DFT results

Q: What does DFT-PBEsol give for BaRu$_2$Sb$_2$ (I4/mmm)?
A: The formation energy is -0.4 eV per atom.

Q: What does hybrid DFT (HSE06) give for TiP-type HfP (remark: doubtful: it includes the strain energy of another functional's geometry)?
A: The formation energy is -1.4 eV per atom.

Q: What does DFT (r2SCAN) give for Ga$_2$Al$_3$P$_5$ (Imm2)?
A: The formation energy is -0.7 eV per atom.

Task: estimate the OFR2 result for Ta$_8$Si$_3$C (P422) (remark: doubtful: it includes the strain energy of another functional's geometry).
Answer: formation energy -0.4 eV per atom

Q: What does DFT-PBEsol give for Zr3WN4 (Pmm2)?
A: The formation energy is -1.5 eV per atom.

Task: estimate the DFT (r2SCAN) result for ScAlTe$_3$ (P2$_1$/m).
Answer: formation energy -0.9 eV per atom

Task: estimate the DFT (r2SCAN) result for VRuCoSi$_3$ (R3m).
Answer: formation energy -0.3 eV per atom

Q: What does MS2 give for YNiCuZn (R3m) (remark: doubtful: it includes the strain energy of another functional's geometry)?
A: The formation energy is -0.3 eV per atom.